NbAu (Cmme), (100) surface, 5.4 Å film | r2SCAN | mean NN distance: 2.787 angstrom | film thickness (nucleus to nucleus): 3.924 angstrom | minimum distance between any two atoms: 2.715 angstrom
rhombohedral Bi2LaY (R-3m, rhombohedral), (11-20) surface plane, 11.3-Å-thick slab | LDA | workfunction: 3.92 eV
monoclinic CdMgSSe (Cm, monoclinic) | PET-OMAD-S (machine-learned potential) | formation energy per atom: -0.95 eV atom⁻¹
rhombohedral B7ClFe3O13 (R3c, rhombohedral) | HSE06 (remark: doubtful) | calculated largest spacing between adjacent energy levels near the Fermi level: 3.987 eV
orthorhombic Cu3Ni (Pmmn, orthorhombic), (001) surface plane, 12.9-Å-thick slab | HSE12s (remark: doubtful: it includes the strain energy of another functional's geometry) | surface energy σ: 1.35 J m-2
tetragonal Cu2GaPt9 (P4/mmm, tetragonal) | optPBE-vdW | density of states N(E) averaged over approximately EF ± 0.4 eV: 0.817 states/eV per atom
hexagonal close-packed Ba, (10-10) surface plane, 3.8-Å-thick slab | TM | density of states N(E) averaged over approximately EF ± 0.2 eV: 2.945 states/eV per atom
orthorhombic NbTa11 (Cmmm, orthorhombic), (010) surface plane, 20.9-Å-thick slab | HSEsol | density of states N(E) averaged over approximately EF ± 0.2 eV: 1.008 states/eV per atom
TiWAl6 (C2/m), Zr substituting for Ti, 1 in 6 | r2SCAN | substitution energy: 0.00 eV
Sc2CF2 (R-3m), sheet, 3 layers | rev-vdW-DF2 | CBM depth below vacuum: 4.20 eV
trigonal GeHgS (P3m1, trigonal), (11-20) surface plane, 10.7-Å-thick slab | MS1 (remark: doubtful: it includes the strain energy of another functional's geometry) | surface energy σ: 0.15 J m-2
trigonal LiLuTe2 (P-3m1, trigonal) | r2SCAN | cell parameter a: 4.247 angstrom | c-axis lattice parameter: 7.106 angstrom